Computed values

| Compound | Space group | Case | Method | Remark | Result |
|---|---|---|---|---|---|
| tetragonal AlCu$_{3}$Ni | I4mm | - | EAM (force field) | doubtful: it relaxed to a cell whose proportions differ from the given one's by over 8% | V/N 12.9 A^3/atom |
| tetragonal SnGeSi$_{6}$ | I$\bar{4}$ | +2.4% (100) biaxial strain, out-of-plane dimension fixed | r2SCAN-L | - | hole conductivity effective mass (directional harmonic mean) 0.174 mₑ |
| orthorhombic Sc$_{3}$AsSeS | Imm2 | -1.5% (001) biaxial strain, out-of-plane dimension fixed | SevenNet-0 (machine-learned potential) | - | elastic strain energy 5.236 meV per atom; mean in-plane stress σ$_{∥}$ (positive = tensile) -2.944 GPa |
| Mg2CdAuZn4 | Pm | - | PET-MAD-S 1.6 (machine-learned potential) | - | V/N 17.9 A^3/atom |